Simulation summary

Al4 Na1 Sc1 (space group #6) / DFT (PBE) / density of states within about 0.2 eV of the Fermi energy 0.489 states/eV per atom
O6 Sb1 Sr2 V1 (space group #6), +2% strain applied along the [100] axis / DFT (PBE) / unit-cell parameter a 3.961 Å / b-axis lattice constant 6.112 Å / c-axis length 7.052 Å / volumetric mass density 4.494 g/cm³ / mean nearest-neighbour (NN) spacing 1.998 Å / distance from strontium to the closest atom in its first coordination shell 2.546 Å
Cl3 I3 Ti2 (space group #38), -1% strain applied along the [100] axis / optB88-vdW / net magnetization 0.00 μB per atom
As2 Ga1 Sb1 (space group #6) / r2SCAN meta-GGA (remark: doubtful: it includes the strain energy of another functional's geometry) / ΔE_f -0.07 eV/atom
Ge2 Si1 Sn1 (space group #8) / PET-OMat-S (machine-learned potential) / cell volume per atom 25.9 Å³/atom
B2 RhAl (space group Pm-3m), at 15 GPa / PET-MAD-S 1.6 (machine-learned potential) / cell volume per atom 12.3 Å³/atom
Br1 Li1, sheet / PBE+D4 (remark: without LO-TO splitting) / highest-frequency Γ mode without LO–TO splitting 327 cm^-1
As2 Ga1 In1 (space group #156) / DFT (PBEsol) / volumetric mass density 5.455 g/cm³ / mean nearest-neighbour (NN) spacing 2.503 Å / unit-cell parameter a 4.143 Å / c-axis length 6.847 Å / average distance from the As site to its 4 nearest neighbors 2.549 Å